We ran r2SCAN ΔSCF on Sc at the B position (ScB) in cubic AsB (F-43m) (charge 0, atom: As with 3 B at 2.10 Å and 1 Sc at 2.91 Å, 1.9 Å from the defect) (remark: such values missed their lab check; one k-point can split like atoms by about 0.3 eV) and found that its ΔBE(As 3d) vs. defect-free bulk is -0.90 eV, its initial-state contribution to the As 3d core-level shift relative to the perfect crystal is -0.84 eV and its core-hole screening component of the arsenic 3d XPS chemical shift vs. the defect-free crystal is -0.06 eV.

We ran PBEsol ΔSCF on r2SCAN geometries on the Bi-As pair (BiGe–AsGe) in Ge (at the measured lattice, charge 0, atom: As with 3 Ge at 2.44 Å, part of the defect) (remark: such values missed their lab check; one k-point can split like atoms by about 0.3 eV; less sure, as charge may have moved towards the hole) and found that its As 3d XPS chemical shift vs. As on the Ge site (q = +1) is -1.01 eV.

When the Zn-S pair (ZnGa–SAs) in AsGa (charge 0, atom: As with 1 Zn at 2.43 Å and 3 Ga at 2.43 to 2.44 Å, 2.4 Å from the defect) is calculated with HSE06 ΔSCF on r2SCAN geometries (remark: such values missed their lab check; one k-point can split like atoms by about 0.3 eV), the ΔBE(As 3d) vs. defect-free bulk is -0.28 eV.

We ran PBEsol ΔSCF on r2SCAN geometries on the H-vacancy pair (H_i–V_As) in AlAs (charge 0, atom: As with 4 Al at 2.47 to 2.53 Å, 3.8 Å from the defect) (remark: such values missed their lab check; one k-point can split like atoms by about 0.3 eV) and found that its ΔBE(As 3d) vs. defect-free bulk is 0.11 eV.